Computed values

Calculations on Ge_Cu in a-Cu50Zr50 (mean over sites) with PBEsol on r2SCAN geometries (remark: not checked against measurements; a learned potential made the glass; some hops end in hardly any well; only 2 sites gave a value; sites were chosen for an easy hop of the host's atom) yield a migration barrier into a neighboring Cu vacancy of 0.21 eV.